We ran r2SCAN on r2SCAN+rVV10 geometries on intact adsorbed BuNH2 on 1 ML H(fcc)/Ru(0001) (adsorbate coverage of 0.99 per nm²) and found that its work function after adsorption is 3.98 eV.

We ran RPBE//rev-vdW-DF2 on the reaction C2H6* → 2 CH3* on Si-terminated NbSi2(10-12) and found that its E$_{a}$,app (from the gas-phase reactant) is 2.59 eV.

We ran detailed balance with unit sticking on r2SCAN+rVV10//rev-vdW-DF2 on CH$_{3}$CHCH$_{2}$ on the mixed aluminum/cobalt-terminated CoAl (110) surface (remark: the same calculation in rev-vdW-DF2 missed its lab check on binding energies; the slab's lower magnetic state isn't used) and found that its log10 k$_{des}$ (s⁻¹) at 200 °C is 0.3, its log10 k$_{des}$ (s⁻¹) at 300 °C is 3.4 and its log10 k$_{des}$ (s⁻¹) at 400 °C is 5.5.

We ran LC-ωPBE-D3(BJ)/SMD//B3LYP-D4 on the aqueous reaction CH3C(O)OOH + GeH(OH)3 → CH3COOH + Ge(OH)4 (undissociated molecules at 1 mol/L in pure water, no explicit solvent) (remark: checked against only a few measurements) and found that its G(products) − G(reactants) at 25 °C is -378.9 kJ/mol.

We ran transition-state theory on ωB97M-V//r2SCAN+rVV10 on HfI4 adsorbed on a full inhibitor layer of bis(dimethylamino)dimethylsilane (bound by SiMe2(NMe2)2 + H* → SiC4H12N* + C2H7N; 2.1 per nm²), less one molecule per cell, on amorphous SiO$_{2}$ with 4.1 OH/nm² (simulation cell cross-section 1.45 nm²) (remark: not checked against measurements; one patch of a glass that a learned potential made; the reference layer relaxed to a lower form; the slab has a lower form; with estimated vibrations) and found that its activation energy for molecular desorption from the Arrhenius equation at 250 °C is 1.25 eV, its log10(k$_{des}$/s⁻¹) for molecular desorption at 150 °C is 3.5, its log10(k$_{des}$/s⁻¹) for molecular desorption at 250 °C is 6.3 and its log10(k$_{des}$/s⁻¹) for molecular desorption at 350 °C is 8.3.

We ran rev-vdW-DF2 on the reaction Al(C2H5)3* → Al(C2H5)2* + C2H5* on Al/Rh-terminated RhAl(110) (remark: this method puts whole depositions too far uphill) and found that its reaction energy relative to isolated adsorbed species, without coadsorbate interactions is -0.13 eV.

We ran r2SCAN+rVV10//rev-vdW-DF2 on HCO* → CH* + O* on Rh(111) precovered with 7.9 O/nm² (cell cross-section 1.01 nm^2) (remark: not checked against measurements; the layer rearranges into a higher form than its reference, and a lower one may exist; the search may have missed a lower arrangement of the layer; the slab's lower magnetic state isn't used) and found that its reaction energy relative to isolated adsorbed species, without coadsorbate interactions is 0.43 eV.

When gaseous dmp (name: 3-dimethylaminopropyl radical) is calculated with PBE0-D3(BJ)//ωB97X-D3(BJ) (remark: this method's mean absolute error is over its lab check's limit), the EA_adiab is -0.12 eV.

We ran HSE06 on Cl interstitial in amorphous Ga$_{2}$O$_{3}$ (position occupied in the -1 charge state by chloride, with Ga–Cl bond distances of 2.31 and 2.35 Å, ε$_{F}$ at the CBM, Cl chemical potential taken from ½Cl$_{2}$) (remark: a learned potential made the glass; not checked against measurements; one site in one model) and found that its energy of formation for charge state -1 is -1.45 eV.

When a free-standing (112) film of 8 cation layers cut from tetragonal (P42/nmc) HfO2 (indexed on a 3.6 × 3.6 × 5.2 Å cell, with 1 × (O replaced by NH) on each face per 36 Å² cell) is calculated with r2SCAN+rVV10 (remark: not checked against measurements), the bulk energy of the parent phase with respect to monoclinic P21/c bulk is 127.8 meV per cation.

When the gas-phase oxidative addition Ru(PhEt) + HCl → RuH(PhEt)Cl (PhEt: ethylbenzene) is calculated with PBE0-D3(BJ)//ωB97X-D3(BJ) (ωB97X-V for some structures) (remark: the same calculation in ωB97M-V missed its lab check on transition metals' reaction enthalpies), the reaction enthalpy ΔH$_{r}$ (298 K) is -233.6 kJ/mol.

When the gas-phase reaction SiCl(CH3)3 + B(OH)(OSiH3)2 → Si(CH3)3(OB(OSiH3)2) + HCl (second reactant: a molecular model of boron's hydroxyl; surface modeled: silica) is calculated with ωB97M-V//ωB97X-D3(BJ), the Eckart tunnelling correction κ for the highest-energy TS at 100 °C is 1, the Eckart tunnelling correction κ for the highest-energy TS at 200 °C is 1, the Eckart tunnelling correction κ for the highest-energy TS at 300 °C is 1 and the Eckart tunnelling correction κ for the highest-energy TS at 400 °C is 1.